We ran r2SCAN meta-GGA on a (31-42) slab of Sr₃In(BO₃)₃ (R-3, No. 148) (SrO (out of Sr₃B₃O₅) termination above O, O, Sr₂B₃O₄ (out of Sr₃B₃O₅) and 2 O) and found that its out-of-plane displacement of outer oxygen atoms (positive away from the slab centre) is 0.00 Å and its out-of-plane displacement of outer strontium atoms (positive away from the slab centre) is -0.21 Å.
When a (10-10) slab of SrAs (P-62m, No. 189) (Sr termination above 2 As, Sr and Sr₂As₂) is calculated with r²SCAN+rVV10, the out-of-plane displacement of outer strontium atoms (positive away from the slab centre) is -0.15 Å.
We ran r2SCAN meta-GGA on the (100) surface of Sc6CP2Se3 (C2/m) (ending in ScPSe over Sc) and found that its out-of-plane displacement of outer phosphorus atoms (positive away from the slab centre) is 0.07 Å, its out-of-plane displacement of outer scandium atoms (positive away from the slab centre) is -0.16 Å and its out-of-plane displacement of outer selenium atoms (positive away from the slab centre) is 0.13 Å.
When a (10-10) slab of Mn₃Ni (P6₃/mmc, No. 194) (MnNi termination above 2 Mn) is calculated with r2SCAN meta-GGA, the out-of-plane displacement of outer manganese atoms (positive away from the slab centre) is 0.03 Å and the out-of-plane displacement of outer nickel atoms (positive away from the slab centre) is -0.35 Å.
We ran r²SCAN+U on the (100) surface of Mg4W2O9 (C2/c) (ending in Mg2O over 2 O and W2O2) and found that its out-of-plane displacement of outer magnesium atoms (positive away from the slab centre) is -0.36 Å and its out-of-plane displacement of outer oxygen atoms (positive away from the slab centre) is -0.03 Å.
When the (0001) surface of LaY2Ni9 (R-3m) (ending in half a plane of Ni over Y) is calculated with r2SCAN meta-GGA, the out-of-plane displacement of outer nickel atoms (positive away from the slab centre) is -0.22 Å.
We ran r2SCAN meta-GGA on the (10-10) surface of hcp Co (P63/mmc) (ending in Co over Co) and found that its out-of-plane displacement of outer cobalt atoms (positive away from the slab centre) is -0.08 Å.
We ran r2SCAN meta-GGA on a (100) slab of trizinc diborate (Zn₃(BO₃)₂) (P-1, No. 2) (half a layer of Zn₂O₄ termination above Zn) and found that its out-of-plane displacement of outer zinc atoms (positive away from the slab centre) is -0.20 Å.
When a (21-30) slab of wurtzite magnesium telluride (MgTe termination above MgTe) is calculated with r²SCAN+rVV10, the out-of-plane displacement of outer magnesium atoms (positive away from the slab centre) is -0.62 Å and the out-of-plane displacement of outer tellurium atoms (positive away from the slab centre) is 0.18 Å.
We ran r2SCAN meta-GGA on a (311) slab of C15 LuRh₂ (Fd-3m, No. 227) (half a layer of Rh termination above Lu) and found that its out-of-plane displacement of outer rhodium atoms (positive away from the slab centre) is -0.25 Å.
We ran r²SCAN+rVV10 on a (001) slab of TaNi₂TeSe (Pnma, No. 62) (TeSe termination above 2 Ni) and found that its out-of-plane displacement of outer selenium atoms (positive away from the slab centre) is 0.01 Å and its out-of-plane displacement of outer tellurium atoms (positive away from the slab centre) is 0.03 Å.
We ran r2SCAN meta-GGA on the (110) surface of RuO2 (P42/mnm) (ending in O over Ru2O2) and found that its out-of-plane displacement of outer oxygen atoms (positive away from the slab centre) is 0.00 Å.